crystal & space group & theory & result \\
\hline
Hf$_{2}$Co$_{2}$Si & Cmmm, No. 65 & r²SCAN + spin-orbit coupling & orbital moments (spins along c, Hf) -0.016 μB; orbital moments (spins along c, Si) 0.002 μB; orbital moments (spins along b, Hf) -0.006 μB; orbital moments (spins along b, Co) 0.049 μB; orbital moments (spins along b, Si) -0.003 μB \\
Ni2Rh & Immm & r²SCAN + spin-orbit coupling & orbital moments (spins along b, Rh) 0.063 μB; orbital moments (spins along c, Rh) 0.059 μB \\
Ba2CoO4 & Cmcm & r²SCAN + spin-orbit coupling & orbital moments (spins along [0 1 0.08], Co) 0.039 μB; orbital moments (spins along a, Co) 0.040 μB \\
MnCo$_{8}$ & I4/mmm, No. 139 & r²SCAN + spin-orbit coupling & orbital moments (spins along c, Mn) 0.016 μB; orbital moments (spins along a, Mn) 0.020 μB \\